Simulation summary

Within DFT (LDA), the (100) surface of anti-B-sesquioxide-type Mg3N2 in C2/m (15.3 Å film) is found to have an EA of 3.65 eV.

a CdZn₃S₂Te₂(112̄0) slab in P3m1 (10.3-Å-thick slab) was studied in DFT-r2SCAN, where its EA equals 3.68 eV.

a CsRbPdS₂(010) slab in Imm2 (11.0-Å-thick slab) was studied in HSE03, where its EA equals 3.09 eV.

a strontium digermanide(112̄0) slab in R3̄m (8.2-Å-thick slab) was studied in DFT-HSE06, where its EA equals 3.16 eV.

a magnesium carbodiimide(112̄0) slab in P6₃/mmc (8.1-Å-thick slab) was studied in DFT-PBEsol, where its EA equals 2.05 eV.

A sheet of gallium monoselenide was studied in DFT-r2SCAN, where its EA equals 3.47 eV.

a Ni₄ZnO₅(001) slab in Immm (14.6-Å-thick slab) was studied in HSEsol (remark: not the ground state; doubtful: this k-mesh is coarse for a metal), where its EA equals 3.37 eV.

a BiGaO₃(010) slab in Pmc2₁ (17.6-Å-thick slab) was studied in DFT-r2SCAN, where its EA equals 3.72 eV.

Within DFT-r2SCAN, a MgNiO₃(100) slab in Pnma (5.1-Å-thick slab) is found to have an EA of 5.80 eV.

a Mg₂HgZn₂Se₅(112̄0) slab in R3m (6.2-Å-thick slab) was studied in HSE03, where its EA equals 3.68 eV.

Within DFT-PBEsol, the (001) surface of GdVO4 in I41/a (11.3 Å film) is found to have an EA of 4.42 eV.

Within r2SCAN+D3(BJ), a MgHgTe₂(110) slab in I4̄2d (11.4-Å-thick slab) is found to have an EA of 3.81 eV.

a MgCd₂Zn₂S₅(010) slab in Cm (7.9-Å-thick slab) was studied in r2SCAN+D4, where its EA equals 3.64 eV.

A (001) film of MgZrN₂ (~11 Å thick ({11-20} of the parent hexagonal lattice), outermost Mg replaced by Cd) was studied in DFT-HSE06, where its EA equals 2.08 eV.

a BaCaCdSb₂(100) slab in Cmc2₁ (4.7-Å-thick slab) was studied in DFT-HSE06, where its EA equals 2.88 eV.

a BaI₂O₆(010) slab in C2/c (7.9-Å-thick slab) was studied in DFT-HSE06, where its EA equals 2.44 eV.

Within BLYP, a neutral O monovacancy in a sheet of scandium oxide bromide (supercell of 24 atoms) is found to have an EA of 3.84 eV.

Within DFT-HSE06, a LiMgInO₃(010) slab in Imm2 (8.6-Å-thick slab) is found to have an EA of 2.50 eV.

a Cs₃Cl₂Br(101̄0) slab in P3̄m1 (12.8-Å-thick slab) was studied in DFT-HSE06, where its EA equals 1.49 eV.

a Ga₂AlBAs₄(112̄0) slab in R3m (7.7-Å-thick slab) was studied in DFT-PBEsol, where its EA equals 4.26 eV.

A sheet of InGaSSe in Cm (3 layers) was studied in r2SCAN+D3(BJ) (remark: doubtful), where its EA equals 3.94 eV.

a LuBiO₄(001) slab in P2/c (10.8-Å-thick slab) was studied in vdW-DF2, where its EA equals 6.59 eV.

a Cd₃Hg₂S₂Te₃(010) slab in Cm (6.6-Å-thick slab) was studied in MS1, where its EA equals 3.99 eV.

Within DFT-r2SCAN, a Tl₂Cu₂GeTe₄(110) slab in Fmm2 (4.1-Å-thick slab) is found to have an EA of 4.41 eV.